Calculated properties

Crystal & Symmetry & Case & Functional & Remark & Result \\
\hline
diamond cubic elemental silicon & - & (Sb$_{\mathrm{Si}}$ + Zn$_{\mathrm{Si}}$) complex & DFT-r2SCAN & - & E$_{bind}$ for Sb$_{\mathrm{Si}}^{+1}$ + Zn$_{\mathrm{Si}}^{-1}$ → (Sb$_{\mathrm{Si}}$–Zn$_{\mathrm{Si}}$)$^{0}$ (> 0 is attractive) 0.88 eV; E$_{bind}$ for Sb$_{\mathrm{Si}}^{+1}$ + Zn$_{\mathrm{Si}}^{-2}$ → (Sb$_{\mathrm{Si}}$–Zn$_{\mathrm{Si}}$)$^{-1}$ (> 0 is attractive) 1.17 eV \\
(Ag$_{0.75}$Cu$_{0.25}$)$_{2}$CdSiS$_{4}$ & Pmn2$_{1}$, No. 31 & statistically disordered mixed crystal & DFT-HSE06 & - & theoretical band gap E$_{g}$ 2.21 eV \\
10H-zinc(II) sulfide & - & Va$_{\mathrm{Zn}}$ center, on the 2b lattice site, (x, y, z) = (1/3, 2/3, 0.1) & r2SCAN with HSE06 band edges & - & emission FWHM at 300 K for electron capture in charge state -1 0.37 eV \\
MgZn3Se4 & P-43m & Li on Mg's site & r2SCAN with HSE06 band edges & further charges may be stable & no. of unpaired e⁻ (charge 0) 1; no. of unpaired e⁻ (charge -1) 0.00 \\
α-aluminium oxide & - & (N$_{\mathrm{O}}$ + H$_{\mathrm{i}}$) complex & PBE0 & - & charge-state transition level (+2/+1) referenced to the VBM 1.20 eV; charge-state transition level (+1/0) referenced to the VBM 1.36 eV; charge-state transition level (0/−2) referenced to the VBM 7.26 eV \\
rhombohedral ordered Mg$_{0.5}$Zn$_{0.5}$Te$_{0.5}$Se$_{0.5}$ & R3m, No. 160 & Se$_{\mathrm{Te}}$ center, under the most favorable growth conditions for the defect & r2SCAN+rVV10 with HSE06 band edges & - & defect formation energy ΔH$_{D}$,q (q = 0, E$_{F}$ = E$_{V}$) 0.12 eV \\
PbBPO5 & P3121 & (10-10) surface, ending in O over O and PbP & DFT-r2SCAN & - & surface relaxation Δz of the outer O atoms (relative to the slab center, outward positive) 0.09 angstrom \\
diamond-cubic germanium & Fd-3m, No. 227 & (Bi$_{\mathrm{Ge}}$ + C$_{\mathrm{Ge}}$) complex & DFT-HSE06 & - & E$_{bind}$ for Fermi level at the valence band maximum (> 0 is attractive) 0.04 eV; E$_{bind}$ for Fermi level in the middle of the gap (> 0 is attractive) 0.04 eV; E$_{bind}$ for Fermi level at the conduction band minimum (> 0 is attractive) 0.44 eV; E$_{bind}$ for neutral defects (> 0 is attractive) 0.34 eV \\
tetragonal MgCuAs (100) surface & P4/nmm, No. 129 & top layer half a plane of MgCuAs, then MgCuAs & DFT-r2SCAN & - & half the trace of the surface stress tensor (tensile positive) 0.3 N/m \\
cubic yttrium(III) oxide & Ia-3, No. 206 & (Hf$_{\mathrm{Y}}$ + Va$_{\mathrm{Y}}$) complex & DFT-HSE06 & the host may rearrange around Hf_Y–v_Y(+1) & charge-state transition level (+1/−2) referenced to the VBM 1.55 eV; charge-state transition level (+1/−2) under the CBM 4.11 eV \\
sulvanite Cu$_{3}$NbTe$_{4}$ & P-43m, No. 215 & Va$_{\mathrm{Te}}$ center & r2SCAN+rVV10 with HSE06 band edges & - & no. of unpaired e⁻ (charge +1) 1; no. of unpaired e⁻ (charge 0) 0.00; no. of unpaired e⁻ (charge -1) 1 \\
cubic gadolinium ruthenate & Fd-3m, No. 227 & Gd/Ru site exchange, charge: 0 & DFT-r2SCAN & - & formation energy of a close antisite pair 3.28 eV \\